First-principles data

According to harmonic transition-state theory on RPBE//rev-vdW-DF2, splitting of chemisorbed SiHCH3 into adsorbed SiCH3 and a hydrogen adatom on Si-terminated NbSi2(10-12) has a log10 k_fwd (s⁻¹) at 200 °C of 13.0, a log10 k_fwd (s⁻¹) at 300 °C of 13.1, a log10 k_fwd (s⁻¹) at 400 °C of 13.1 and a log10 of the reverse rate constant in s⁻¹ at 300 °C, per site at unit coverages of 9.8.

At the a mean-field microkinetic model on r2SCAN+rVV10//rev-vdW-DF2 (worse than guessing on published processes) level, thermal ALD of NiAl on Al/Ni-terminated NiAl(110) from NiCp(NO), then AlH(CH3)2 (doses: 10 Pa for 2 s then 100 Pa for 10 s, with 5 s purges) (remark: this model missed its lab check; the model has no sink for the precursor's carbon, so any that stays limits growth; saturation is unsure, as dense layers rebuild the surface; no growth of NiAl, with solid C favoured; that may be false, as this functional puts deposition too far uphill) shows a net per-cycle Al growth at 100 °C of 0.00 atoms/nm², a net per-cycle Ni growth at 100 °C of 0.00 atoms/nm², a net per-cycle Al growth at 200 °C of 0.00 atoms/nm² and a net per-cycle Ni growth at 200 °C of 0.00 atoms/nm².

At the r2SCAN level, interstitial O in a non-crystalline In-Ga-Zn mixed oxide (In:Ga:Zn = 2:3:1 by moles of metal) (charge 0, as a peroxide ion, with O bonded to In at 2.11 Å, In at 2.17 Å, and O bonded to In at 2.12 Å, In at 2.12 Å) (remark: a learned potential made the glass) shows a length of the O-O bond of 1.461 Å, a highest local vibrational mode frequency of the defect (harmonic, frozen host) of 922 cm-1 and a mean Bader charge on those oxygen atoms of -0.69 e.

According to r2SCAN + transition-state theory with r2SCAN vibrations, a single vacancy (Vac_Ru) in Ru (space group No. 194) (remark: this method missed its lab check on diffusion in compounds, but not in pure metals) has a base-10 logarithm of the point-defect diffusivity (cm²/s) at 300 °C for migration within the basal plane of -21.8.

According to rev-vdW-DF2, an adlayer of dmbd on Al-terminated RuAl(100) (1.07 nm² cell, dmbd: 2,3-dimethylbutadiene) (remark: not checked against measurements; a forced packing, past saturation) has an adsorption energy per adsorbate averaged over the adlayer, 3.7 per square nanometre, negative if bound of -0.95 eV and an adsorption energy per adsorbate averaged over the adlayer, 4.7 per square nanometre, negative if bound of -0.48 eV.

According to CCSD(T)//ωB97X-D3(BJ), the gas-phase dissociative electron attachment e⁻ + InMe2(iPr) → InMe2 + iPr⁻ (remark: not checked against measurements) has a 0 K thermochemical limit for the reaction of 2.58 eV.

At the HSE06 + Boltzmann transport with a constant mean free path level, Pt5SnP (space group P4/mmm) (r2SCAN structure) (remark: the same calculation in r2SCAN missed its lab check; the lattice has imaginary phonons at 295 K in one or more functionals) shows an apparent charge-carrier density from the modulus of the mean Hall constant at 295 K of 2.68 ×10²² cm⁻³ and a Hall mobility per nanometre of carrier mean free path (T = 295 K) of 1.32 cm² V⁻¹ s⁻¹.

According to PBEsol, the band of the skeletal bend at Mo bonded to three N and O (mixed with the skeletal bend at C bonded to three C and N; the lower in wavenumber of 2 such; 2 modes per cell) at the reacting site after the step O-H* + Mo(NtBu)2(NMe2)2 → O-Mo(NtBu)2(NMe2)* + HNMe2 on α-cristobalite SiO2(101) with 4.9 single silanols per nm² (1.6 nm² cell) (remark: such values missed their lab check in r2SCAN+rVV10; the product may have lower forms; less sure, as it couples to atoms that were held) has an intensity-weighted average harmonic wavenumber of 512 cm-1.

According to r2SCAN, a Ga atom (bonded to 4 O at 1.82 to 1.87 Å) (the 2nd highest in coupling of 3 such) in In-Ga-O in the amorphous phase (In:Ga at. ratio 1:1) (defect-free, quenched sample 4) (remark: such values missed their lab check; a learned potential made the glass) has a NQCC C_Q for Ga-71 of 16.2 MHz and an EFG asymmetry parameter η of 0.48.

According to ωB97X-D3(BJ), gaseous Mo(O2CH)2 (name: bis(formato)molybdenum) has a Hirshfeld atomic charge of Mo of 0.61 e, a Hirshfeld charge on each formato ligand of -0.30 e, a Hirshfeld spin population ρ_spin(Mo) of 3.69 and a Hirshfeld spin population on each formato ligand of 0.16.

At the HSE06 ΔSCF on r2SCAN geometries level, an In atom (with a share of the trapped electrons; neighbours O at 2.08, 2.21, 2.29 and 2.58 Å; nearest metal Ga at 2.59 Å; 3.55 Å from the defect) at interstitial H (charge -1; as a hydroxyl; nearest metals Zn at 2.4 Å, Zn at 2.5 Å, Ga at 2.5 Å, Ga at 2.5 Å and In at 2.8 Å) in amorphous InGaZnO4 (remark: not checked against measurements; a learned potential made the glass; metals trap two of the electrons, and in HSE06 such forms are almost never as stable as charge +1; without the cell's charged background, about 0.2 eV higher per unit of positive charge) shows an In 3d chemical shift in binding energy, referenced to the average of all In sites in the defect-free film of -0.14 eV.

At the LDA level, a parallel bilayer of H-MoTe2 in AbA BcB stacking (at +4% biaxial strain, sites lettered from the bottom, anions in capitals) (remark: not checked against measurements) shows a d_int (distance between the layers' facing atomic planes) of 3.202 Å, an electrostatic potential difference (vacuum above minus vacuum below) of -94.3 mV, a frequency of the shearing vibration between rigid layers of 19.9 cm-1, an ω_LBM (rigid layers) of 27.5 cm-1, a splitting between the two highest valence bands at K of 112 meV and an average electrostatic potential at the top-layer atoms relative to the bottom-layer atoms of -90.8 mV.

At the r2SCAN+rVV10 on rev-vdW-DF2 geometries level, an ordered monolayer of the thiol C18H38S (R-SH → RS* + H*, R = octadecyl, H* on a surface anion) on bare wurtzite ZnO(10-10) (2.98 molecules per nm², 1 per cell) (remark: this kind of calculation missed its lab check; such changes were mostly too negative) shows a coating-induced work function change Δφ from the vacuum level shift under flat-band conditions of -1.13 eV.

According to HSE06, Na on Ge's site in GeSi3 (space group P-4m2) (an ordered alloy) (remark: a further charge may be stable; this method missed its lab check) has a most positive stable charge of 1 e.

At the PBE0-D3(BJ)//ωB97X-D3(BJ) level, the gas-phase ion-pair formation e⁻ + Ni(C2Me2)(CO)3 → Ni(C2Me2)(CO)2⁻ + CO⁺ + e⁻ (C2Me2: 2-butyne) (remark: not checked against measurements; the double hybrid and the other functionals disagree) shows a 0 K thermochemical limit for the reaction of 14.26 eV.

At the PBE0-D3(BJ)/SMD//B3LYP-D4 level, the aqueous cleavage of the Si-N bond of Si(NH2)2F-NHSiH3 (a cluster model of silicon nitride) by acetic acid (3 further explicit waters, etchant at 1 mol/L, associative path) (remark: this method missed its lab check; probably overstates the barrier, as another protonated group would leave first; ωB97M-V's Si-N barriers are far below those from measured etch rates) shows a largest free energy barrier at 25 °C measured from the reactants or any preceding minimum of 49.2 kJ mol⁻¹ and a log₁₀(k_TST/s⁻¹) per bond (25 °C, [etchant] = 1 M) of 4.2.

At the DD-RSH-CAM level, interstitial Al in wurtzite GaN (space group P63mc) (remark: a lower state may be missing; this method missed its lab check) shows a charge-state transition level (3+/1+) referenced to the VBM of 2.89 eV and a charge-state transition level (3+/1+) under the CBM of 0.74 eV.

According to LAK, an O vacancy in a stack of monoclinic HfO2(001) between Ti3AlC(001) electrodes (7.5 Å from the electrode's outer plane at interface 2, in the monoclinic HfO2, at a site bonded to 3 Hf, 7.5×10¹³ per cm²) (remark: one site in one model; far spins add noise; not checked against measurements) has a defect formation energy at the electrode Fermi level, referenced to O2 molecules of 6.77 eV, a ΔE(O at this site → O interstitial inside the metal electrode), negative if downhill of 2.93 eV, a reaction energy for O scavenging from this site by an existing C vacancy in the electrode (negative = exothermic) of 1.61 eV and a ΔE for O transfer from this site to the nearest interface (negative = exothermic) of 1.53 eV.

According to scalar-relativistic Hartree-Fock, an isolated Cu⁰–Pt⁰ atom pair (lowest electronic state found, classical scattering by the repulsive part of the potential, by centre-of-mass energy) (remark: not checked against measurements) has a cross section for momentum transfer at an energy of 100 eV of 4.43 Å², a cross section for momentum transfer at an energy of 300 eV of 2.84 Å², a cross section for momentum transfer at an energy of 1000 eV of 1.63 Å² and a cross section for momentum transfer at an energy of 3000 eV of 0.922 Å².

At the binary-encounter-Bethe (BEB) theory on Hartree-Fock orbitals with an ωB97M-V threshold level, gaseous BF2I (name: difluoroiodoborane) (remark: not checked against measurements) shows an electron-impact TICS at 12 eV of 0.458 Å², an electron-impact TICS at 15 eV of 1.51 Å², an electron-impact TICS at 20 eV of 3.02 Å², an electron-impact TICS at 30 eV of 5.37 Å², an electron-impact TICS at 50 eV of 7.31 Å² and an electron-impact TICS at 70 eV of 7.75 Å².

At the DD-r2SCAN level, a B–Li defect pair (B_Si–Li_i) in diamond cubic Si (space group No. 227) (in its lowest form at each charge) shows an algebraically smallest eigenvalue of Pij, the elastic dipole tensor, in the 0 charge state (positive if the crystal expands) of -8.4 eV, a middle principal value of the elastic dipole tensor Pij at q = 0 (positive = expands the crystal) of -6.3 eV and a largest principal value of the elastic dipole tensor in charge state 0 (positive for lattice expansion) of -6.3 eV.

According to r2SCAN, an In atom (neighbours O at 2.14, 2.18, 2.20, 2.22 and 2.47 Å; H at 1.86 Å; nearest metal Zn at 2.96 Å; 1.86 Å from the defect) at interstitial H (charge -1; as H on metal; nearest metals In at 1.9 Å, Zn at 1.9 Å, Zn at 2.4 Å, In at 2.5 Å and Ga at 3.2 Å) in amorphous In-Ga-Zn oxide (In:Ga:Zn = 5:1:6) (remark: such values missed their lab check, which had only other elements; a learned potential made the glass; usually not the lowest form at this charge) has a C_Q (e²qQ/h) of ¹¹⁵In of 239 MHz and an EFG asymmetry parameter η of 0.76.

At the binary-encounter-Bethe (BEB) theory on Hartree-Fock orbitals with an ωB97M-V threshold level, gaseous IF7 (name: iodine heptafluoride) (remark: not checked against measurements) shows an electron-impact TICS at 200 eV of 8.85 Å², an electron-impact TICS at 500 eV of 6.07 Å² and an electron-impact TICS at 1000 eV of 3.92 Å².

According to r2SCAN, interstitial Ru in monoclinic ZrO2 (space group P21/c) (in the lowest form on its migration path) (remark: a rival form or path lies close; an unsure charge correction; not checked against measurements) has a charge-state +4 relaxation volume, Fermi level pinned to the valence band edge of 9.0 Å³ and a defect relaxation volume in charge state +4 at EF = E_CBM of 9.5 Å³.

According to ωB97M-V//PBE0-D3(BJ), the gas-phase reaction SiEt2 → SiEt + Et has a BDE_298 of 299.4 kJ mol⁻¹, a free energy change ΔG for the reaction at 298 K, 1 bar of 244 kJ mol⁻¹, a free energy change ΔG for the reaction at 500 K, 1 bar of 206 kJ mol⁻¹ and a free energy change ΔG for the reaction at 700 K, 1 bar of 167 kJ mol⁻¹.

At the LAK + Boltzmann transport with a constant mean free path level, C16 NiZr2 (r2SCAN structure) (remark: not checked against measurements) shows a Δρ⊥/ρ0 (orbital, averaged over three axes, Bλ = 100 T·nm) of 3.1 %, a Δρ⊥/ρ0 (orbital, averaged over three axes, Bλ = 1000 T·nm) of 72 %, a longitudinal orbital magnetoresistance Δρ/ρ at Bℓ = 100 T nm, averaged over three axes of 1.7 % and a longitudinal orbital magnetoresistance Δρ/ρ at Bℓ = 1000 T nm, averaged over three axes of 31 %.

At the HISS + transition-state theory with r2SCAN prefactors level, H at an interstitial site in amorphous Ga-Zn oxide (Ga:Zn = 5:1 at. ratio) (174-atom sample no. 8) (remark: a learned potential made the glass; the activation energy is too high, to judge by measurements) shows a log₁₀ Dq (cm² s⁻¹), q = +1, at 100 °C of -20.2, a log₁₀ Dq (cm² s⁻¹), q = +1, at 200 °C of -16.2, a log₁₀ Dq (cm² s⁻¹), q = +1, at 300 °C of -13.5 and a log₁₀ Dq (cm² s⁻¹), q = +1, at 400 °C of -11.7.

At the rev-vdW-DF2 level, Al(C2H5)3 adsorbed on Al-terminated θ-CuAl2(001) precovered with 15.7 Al per nm² (1.46 nm² cell) shows a shortest Al(adsorbate)–Al(surface) bond length of 2.67 Å, a closest C(ads)–Al(surf) contact of 2.14 Å, a maximum Al-C bond length within the adsorbate of 2.29 Å and an internal C-C bond length of the adsorbate of 1.54 Å.

At the ωB97M-V/C-PCM//B3LYP-D4 level, the splitting of Si(OH)3-OSi(OH)3 (model cluster for SiO2) at its Si–O bond by the HF2⁻ anion together with the NH4⁺ cation in aqueous medium (3 further explicit waters, etchant at 1 mol/L, its parts already together, associative path) (remark: this method missed its lab check) shows a complexation free energy at 25 °C (reactant complex minus separated reactants) of -3.6 kJ mol⁻¹, a Gibbs free energy change at 25 °C from the separated reactants to transition state 1 (Si-F bond-forming step) of 29.7 kJ mol⁻¹, a Gibbs free energy of the first intermediate (adduct) relative to the separated reactants at 25 °C of 25.9 kJ mol⁻¹, a G_rel of intermediate 2 (adduct, 25 °C, reference: reactants at infinite separation) of 32.3 kJ mol⁻¹, a free energy of the third transition state (Si-O bond breaking) with respect to the isolated reactants at 25 °C of 36.1 kJ mol⁻¹ and a G_rel of the product complex (25 °C, reference: infinitely separated reactants) of 1.7 kJ mol⁻¹.

At the LC-ωPBE-D3(BJ)/SMD//B3LYP-D4 level, the H3PO4-induced splitting of the Si–N bond in a water-solvated silicon nitride cluster (SiF3-NHSiH3) (3 further explicit waters, etchant at 1 mol/L, associative path) (remark: this method missed its lab check) shows a complexation free energy at 25 °C (reactant complex minus separated reactants) of 25.6 kJ mol⁻¹, a Gibbs free energy change at 25 °C from the separated reactants to transition state 1 (Si-O bond-forming step) of 32.9 kJ mol⁻¹, a Gibbs free energy of the first intermediate (adduct) relative to the separated reactants at 25 °C of 9.5 kJ mol⁻¹, a G(TS2) − G(separated reactants) for H transfer at 25 °C of 16.2 kJ mol⁻¹, a G_rel of intermediate 2 (adduct, 25 °C, reference: reactants at infinite separation) of -16.9 kJ mol⁻¹ and a free energy of the Si–O bond-forming transition state TS3 relative to the isolated reactants at 25 °C of 4.6 kJ mol⁻¹.

According to HSE06 on r2SCAN geometries, an In atom (neighbours O at 2.11, 2.12, 2.17, 2.24 and 2.31 Å; nearest metal In at 3.27 Å; 2.46 Å from the defect) at an O vacancy (charge +1; the missing O was bonded to 2 In and 2 Zn; nearest metals Zn at 1.9 Å, In at 2.0 Å, In at 2.5 Å, Zn at 3.0 Å and Ga at 3.4 Å) in amorphous 1:1:2 indium-gallium-zinc oxide (remark: a learned potential made the glass; this form is never the stable one in HSE06) has a s-orbital spin population in the atom's PAW sphere of 0.005 electrons, a p-electron spin moment of the atom within its PAW sphere of 0.005 electrons and a nd↑ − nd↓ in the atom's PAW sphere of 0.003 electrons.

At the B2GP-PLYP-D3(BJ)//ωB97X-D3(BJ) level, the gas-phase dissociation BuPO3H2 → CH2CH2P(O)(OH)2 + C2H5 (parent molecule: butylphosphonic acid) (remark: not checked against measurements) shows a bond strength (BDE, 0 K) of 3.64 eV.